- ordered Mg0.75Cd0.25S (P-43m, no. 215), (210) face: r²SCAN surface formation energy 0.85 J/m2
- Fe12Rh16Ga3 (Fm-3m): r²SCAN ΔE_f -0.31 eV per atom
- Zn15PdTe15 (Pmn2_1, no. 31): r2SCANh calculated band gap 1.70 eV
- In3Hf6N4 (P-6m2, no. 187), (0001) face: r²SCAN surface formation energy 0.60 J/m2
- Ru5Rh7 (P3m1), (0001) surface: RPBE E_ad of O using RPBE 0.62 eV, E_ad of N using RPBE -0.05 eV, difference in energy of adsorption (N minus O) at the GGA-RPBE level -0.67 eV
- Ba2CaB2N4 (R-3m, no. 166): r2SCAN+rVV10 density 4.28 g/cm^3, decomposition energy (negative if stable) -12 meV per atom, E_coh per atom 5.59 eV per atom
- ordered GaSe0.25S0.75 (P-3m1, no. 164): HSE atomic volume 25.9 Å^3/atom
- Ti2Mo2GeC3 (P6_3/mmc, no. 194): r²SCAN net magnetic moment μ 0.00 μB per atom
- GeMo31O47N (P1): r2SCAN+U ΔE_f -1.85 eV per atom
- Mn12BP23 (P1, no. 1): r²SCAN (remark: the magnetic order is undecided) net magnetic moment μ 0.08 μB per atom
- KSi2 (P-3m1, no. 164): r²SCAN ΔE_f -0.01 eV per atom
- BaCa5YBi2AlO6 (Cmcm, no. 63): r²SCAN rigidity modulus 29 GPa, Young's modulus E 73 GPa
- Bi12SnO19 (R3, no. 146): r2SCAN+rVV10 net magnetic moment μ 0.00 μB per atom
- Bi2TeS2 (R3m, no. 160): r2SCAN+rVV10 net magnetic moment μ 0.00 μB per atom
- CaTa2O4 (P-6m2, no. 187), (0001) face: r²SCAN ionization potential 2.40 eV
- Sc4As2O (I4/mmm, no. 139): r²SCAN density 4.64 g/cm^3, decomposition energy (negative if stable) 134 meV per atom, E_coh per atom 5.26 eV per atom, DOS at the Fermi level 0.55 per eV per atom
- SrLa2IrO6 (P2_1/c, no. 14): r²SCAN compression modulus 137 GPa
- Ru2AlGeSi (P4/mmm, no. 123), (001) face, slab: large: r²SCAN H adsorption energy (r2SCAN) -0.46 eV
- MnCrN2 (P4/mmm): r²SCAN largest site-resolved magnetic moment 3.33 μB, magnetization 0.00 T, absolute value of the spin polarization at E_F 0.00 %, energy change from FM to the most stable non-FM ordering -133 meV per magnetic atom
- CsScW2O8 (P-3m1): r²SCAN electron self-trapping energy 0.44 eV, depth of the electron polaron state below the conduction band minimum 2.00 eV, energy level below the CBM of an electron self-trapped on W 2.00 eV
- CsIr2B2 (Pmna, no. 53): r2SCAN+rVV10 density 8.01 g/cm^3, decomposition energy (negative if stable) 287 meV per atom, E_coh per atom 5.69 eV per atom, DOS at the Fermi level 0.19 per eV per atom
- In12Ga11Si2P23 (P1, no. 1): r2SCANh net magnetic moment μ 0.00 μB per atom
- rock-salt TaC (Fm-3m, no. 225), (100) face: RPBE (remark: on (100), O next to Ta, H to C and Ta) dissociative adsorption barrier of gas-phase H2O (RPBE) 0.36 eV, ΔE‡(H2O* dissociation, RPBE) 0.63 eV, H2O dissociation TS energy (RPBE) 0.36 eV
- Hf5Sb3 (I4/mcm, no. 140), (101) face: r²SCAN surface formation energy 1.00 J/m2
- Sm6Ni16Si7 (Fm-3m, no. 225): r²SCAN ΔE_f -0.59 eV per atom
- Ti6CoSi2 (P-62m, no. 189): r2SCAN+rVV10 atomic volume 15.1 Å^3/atom
- TmAg3Cl6 (R-3, no. 148): r²SCAN atomic volume 24.8 Å^3/atom
- Cu2CdGe4S10 (I-42d, no. 122), (105) face: r²SCAN (remark: may be polar) surface formation energy 0.53 J/m2
- Li7Ag2As3 (Cc, no. 9), start: r²SCAN: GW (G0W0 from r2SCAN) calculated band gap 1.39 eV
- Nd6CO7 (P312): r²SCAN compression modulus 107 GPa
- Lu3Pd (Pnma, no. 62): r2SCAN+rVV10 (remark: the magnetic order is undecided) net magnetic moment μ 0.12 μB per atom
- HfCd (P4/mmm): r²SCAN ΔE_f -0.08 eV per atom